α-chromium(IV) fluoride; r2SCAN+U; calculated band gap 1.51 eV